## OH-terminated α-cristobalite SiO2(101) bearing 4.9 single Si–OH groups per square nanometer, C atom (in C8H24GeO2SbSi2; bonded to 3 H and O; one of 2 alike) of the adsorbed product of the step O-Ge(OMe)3* + Sb(SiMe3)3 → O-Ge(OMe)2(Sb(SiMe3)2)* + SiMe3(OMe) (earlier: Ge(OMe)4 binds at O-H and loses OMe as MeOH), 0.61 nm⁻² coverage
r2SCAN ΔSCF on r2SCAN+rVV10 geometries results
remark: its lab check passed, but had no case like this; the product may have lower forms; less sure, as electrons probably drifted into a level that the hole pulls down
core-level C 1s binding energy (from the vacuum level of the adsorbate-free surface, calibrated to one measured line): 291.88 eV

## aminated m-HfO2(001) with 3.8 bridging NH2/nm² and 3.8 bridging OH/nm², C atom (bonded to 3 H and C) of intact adsorbed EtOH, 0.95 nm⁻² coverage
PBEsol ΔSCF on r2SCAN+rVV10 geometries results
remark: its lab check passed, but had no case like this; the surface is metastable, as it has a lower form
core-level C 1s binding energy (from the vacuum level of the adsorbate-free surface, calibrated to one measured line): 290.41 eV